First-principles data

crystal  system  method  remark  shortest bond length Ni-Si [Å]  longest bond length Ni-Si [Å]  bond length Ni-Mo (to the adsorbate) [Å]
clean NiSi(010) surface (indexed in Pnma with b as the shortest axis)  surface Ni atom (bonded to 5 Si, and to Mo of the adsorbate; level with the adsorbate-free surface's top heavy atom) beside reacted Mo(CO)6 (split into C5MoO5 (on Ni and Si) and CO (on Ni)), surface coverage 0.89 nm⁻²  r²SCAN+rVV10  the thin slab distorts; the surface is metastable, as it has a lower form; other products may be lower  2.31  2.68  2.98